zirconium disilicide (ZrSi2) (space group Cmcm), Os diffusing by the vacancy mechanism, on Zr's site, paired with a Zr vacancy, axes c < a < b, rich limits from the pure elements or spontaneous vacancy formation, competing phases ignored by optB86b-vdW on r2SCAN geometries (remark: the same calculation in r2SCAN missed its lab check; an upper bound; diffusion in real samples may be far faster) => Zr-rich activation energy for diffusion via equilibrium vacancies 6.85 eV, Si-rich activation energy for diffusion via equilibrium vacancies 4.84 eV
NbC (space group Fm-3m), Zn migration by the vacancy mechanism, on Nb's site, paired with a vacancy of Nb, rich limits set by the pure elements or spontaneous vacancies, ignoring other compounds by r²SCAN (remark: this method missed its lab check; diffusion in real samples may be far faster) => Nb-rich activation energy for diffusion via equilibrium vacancies 7.41 eV, C-rich activation energy for diffusion via equilibrium vacancies 7.35 eV
titanium monosilicide (TiSi) (space group Pnma), Os diffusing by the vacancy mechanism, Ti-site substitution plus Ti vacancy, b < c < a cell convention, element-rich limits at the elemental phases or spontaneous vacancy onset, ignoring other compounds by optB86b-vdW on r2SCAN geometries (remark: the same calculation in r2SCAN missed its lab check; diffusion in real samples may be far faster) => Ti-rich activation energy for diffusion via equilibrium vacancies 5.96 eV, Si-rich activation energy for diffusion via equilibrium vacancies 4.42 eV
aluminium (Al) (space group Fm-3m), Y diffusing by the vacancy mechanism, on the Al sublattice, in a pair with one Al vacancy by RPBE on r2SCAN geometries (remark: the same calculation in r2SCAN missed its lab check on differences between solutes) => diffusion activation energy at the equilibrium vacancy concentration 0.88 eV, Ea for diffusion at constant cv 0.33 eV
hafnium(IV) carbide (HfC) (space group Fm-3m), La diffusing by the vacancy mechanism, Hf sublattice, paired with V_Hf, rich limits at the elemental references or the onset of spontaneous vacancy formation, other compounds not considered by RPBE on r2SCAN geometries (remark: the same calculation in r2SCAN missed its lab check; an upper bound; a lower path may be missing; diffusion in real samples may be far faster) => Hf-rich activation energy for diffusion via equilibrium vacancies 9.74 eV, C-rich activation energy for diffusion via equilibrium vacancies 8.62 eV
ditantalum carbide (Ta2C) (space group P-3m1), Li diffusing by the vacancy mechanism, Ta sublattice, paired with V_Ta, rich limits at the elemental references or the onset of spontaneous vacancy formation, other compounds not considered by RPBE on r2SCAN geometries (remark: the same calculation in r2SCAN missed its lab check; diffusion in real samples may be far faster) => Ta-rich activation energy for diffusion via equilibrium vacancies 7.68 eV, C-rich activation energy for diffusion via equilibrium vacancies 6.69 eV